amorphous Ga-Zn-O with Ga:Zn = 5:1, hydroxyl's O at an O vacancy holding two H (charge +2)
functional: r2SCAN ΔSCF
remark: a learned potential made the glass
scatter (1σ) of the core-level O 1s binding-energy shift (over 8 sites): 0.47 eV

In-Ga-Zn oxide (amorphous, 2:1:2 metal atomic ratio), hydroxyl's O at interstitial H (charge +1)
functional: LAK ΔSCF on r2SCAN geometries
remark: a learned potential made the glass; some sites aren't minima in HSE06; some sites include a lasting rearrangement of the glass
scatter (1σ) of the core-level O 1s binding-energy shift (over 28 sites): 0.39 eV

In-Ga-Zn oxide (amorphous, 4:1:1 metal atomic ratio), O atom (of those within 4 Å) whose 1s level changes most at an O vacancy holding one H (charge -1; with two electrons trapped on metals)
functional: r2SCAN ΔSCF
remark: not checked against measurements; a learned potential made the glass; most sites may ionize in a larger cell; some sites aren't minima in HSE06; some sites include a lasting rearrangement of the glass; most sites are probably less stable than at charge +1
scatter (1σ) of the core-level O 1s binding-energy shift (over 23 sites): 0.52 eV

In-Ga-Zn oxide (amorphous, 3:1:2 metal atomic ratio), O atom (of those within 4 Å) whose 1s level changes most at an O vacancy (charge +2)
functional: r2SCAN ΔSCF
remark: not checked against measurements; a learned potential made the glass; some sites aren't minima in HSE06; some sites include a lasting rearrangement of the glass
scatter (1σ) of the core-level O 1s binding-energy shift (over 29 sites): 0.38 eV

amorphous In-Ga oxide (In:Ga = 1:2), O atom (of those within 4 Å) whose 1s level changes most at an O vacancy holding one H (charge -1; with two electrons trapped on metals)
functional: HSE06 ΔSCF on r2SCAN geometries
remark: not checked against measurements; a learned potential made the glass; some sites may ionize in a larger cell; some sites aren't minima in HSE06; some sites include a lasting rearrangement of the glass; most sites are probably less stable than at charge +1
scatter (1σ) of the core-level O 1s binding-energy shift (over 25 sites): 0.59 eV